DFT results

When O'3-sodium nickel dioxide (#12) is calculated with HSE06 (remark: without scattering by spins), the a-axis lattice thermal conductivity at 300 K (BTE, HSE06) is 11.59 W m⁻¹ K⁻¹, the lattice contribution to the thermal conductivity along b at 300 K (Boltzmann transport, HSE06 hybrid functional) is 33.36 W m⁻¹ K⁻¹, the phonon thermal conductivity along c at 300 K from Boltzmann transport calculations with the HSE06 hybrid functional is 7.75 W m⁻¹ K⁻¹, the average isotopically pure lattice thermal conductivity at 300 K (BTE, HSE06) is 17.82 W m⁻¹ K⁻¹ and the lattice thermal conductivity (LTC) along the highest-LTC direction, HSE06-BTE, 300 K is 33.36 W m⁻¹ K⁻¹. We ran HSE06 on In5Sb3SnTe (#1) (remark: k-mesh untested) and found that its a-axis lattice thermal conductivity at 300 K (BTE, HSE06) is 5.91 W m⁻¹ K⁻¹, its lattice contribution to the thermal conductivity along b at 300 K (Boltzmann transport, HSE06 hybrid functional) is 5.97 W m⁻¹ K⁻¹, its phonon thermal conductivity along c at 300 K from Boltzmann transport calculations with the HSE06 hybrid functional is 5.91 W m⁻¹ K⁻¹, its average isotopically pure lattice thermal conductivity at 300 K (BTE, HSE06) is 5.97 W m⁻¹ K⁻¹ and its lattice thermal conductivity (LTC) along the highest-LTC direction, HSE06-BTE, 300 K is 6.02 W m⁻¹ K⁻¹.